Computed values

pristine RuAl(110), surface Al atom (bonded to 6 Ru and 4 Al, and to Cl of the adsorbate; level with the adsorbate-free surface's top heavy atom) beside reacted AlMe2Cl (split into C2H6Al (on Ru) and Cl (on Al and Ru)), adsorbed at an areal density of 1.00/nm² by r²SCAN ΔSCF on r²SCAN+rVV10 geometries (remark: its lab check passed, but had no case like this; other products may be lower) -> Al 2p3/2 binding energy shift relative to the substrate peak 0.79 eV, initial-state contribution to the substrate-referenced aluminum 2p3/2 binding-energy shift 0.85 eV, relaxation contribution to the Al 2p3/2 chemical shift with respect to the substrate peak -0.06 eV
F/a-Al2O3 at 7.2 F atoms nm⁻², surface Al atom (bonded to F and 4 O, and to Cl of the adsorbate; 1.7 Å below the adsorbate-free surface's top heavy atom) beside intact adsorbed AlCl3, adsorbed at an areal density of 0.90/nm² by PBEsol ΔSCF on r²SCAN+rVV10 geometries (remark: its lab check passed, but had no case like this; one small patch, and a learned potential made the glass; the surface is metastable, as it has a lower form; a bond of the surface opens) -> Al 2p3/2 binding energy shift relative to the substrate peak 0.54 eV
pristine AlN(10-10), surface Al atom (bonded to 3 N, and to Cl of the adsorbate; 0.1 Å above the adsorbate-free surface's top heavy atom) beside reacted HCl (split into Cl (on Al) and H (on N)), adsorbed at an areal density of 1.08/nm² by r²SCAN ΔSCF on r²SCAN+rVV10 geometries (remark: its lab check passed, but had no case like this; other products may be lower) -> Al 2p3/2 binding energy shift relative to the substrate peak 0.80 eV, initial-state contribution to the substrate-referenced aluminum 2p3/2 binding-energy shift 0.56 eV, relaxation contribution to the Al 2p3/2 chemical shift with respect to the substrate peak 0.24 eV
pristine NiAl(110), surface Al atom (bonded to 6 Ni and 3 Al, and to O of the adsorbate; 0.2 Å above the adsorbate-free surface's top heavy atom; one of 2 alike) beside intact adsorbed CO2, adsorbed at an areal density of 1.08/nm² by r²SCAN ΔSCF on r²SCAN+rVV10 geometries (remark: its lab check passed, but had no case like this; at best metastable, as a reacted form is lower) -> Al 2p3/2 binding energy shift relative to the substrate peak 0.59 eV, initial-state contribution to the substrate-referenced aluminum 2p3/2 binding-energy shift 0.57 eV, relaxation contribution to the Al 2p3/2 chemical shift with respect to the substrate peak 0.02 eV
α-cristobalite SiO2(101) surface with 4.9 single silanol groups per nm², Al atom (in CH3Al; bonded to C, and to 2 O of the surface) of the adsorbed product of the step O-AlMe2* + H → O-AlMe* + CH4 (earlier: AlMe3 monomer binds at O-H and loses Me as CH4), adsorbed at an areal density of 0.61/nm² by r²SCAN ΔSCF on r²SCAN+rVV10 geometries (remark: not checked against measurements; the product may have lower forms) -> Al 2p3/2 binding energy shift relative to Al bonded to 3 C in gas-phase trimethylaluminum 0.14 eV, initial-state part of the Al 2p3/2 shift (relative to Al bonded to 3 C in gaseous AlMe3) 1.02 eV, final-state (screening) part of the Al 2p3/2 shift (relative to Al bonded to 3 C in gaseous AlMe3) -0.88 eV
amorphous Si3N4 with 4.3 NH2 and 4.3 NH per nm², Al atom (bonded to 2 C and Cl, and to N of the surface) of intact adsorbed AlMe2Cl, coverage 0.86 per nm² by r²SCAN ΔSCF on r²SCAN+rVV10 geometries (remark: not checked against measurements; one small patch, and a learned potential made the glass; the surface is metastable, as it has a lower form) -> ΔEB(Al 2p3/2) relative to gaseous Me2AlCl (reference Al bound to 2 C and Cl) -3.44 eV, initial-state part of the Al 2p3/2 shift (relative to Al bonded to 2 C and Cl in gaseous AlMe2Cl) -2.13 eV, final-state (screening) part of the Al 2p3/2 shift (relative to Al bonded to 2 C and Cl in gaseous AlMe2Cl) -1.31 eV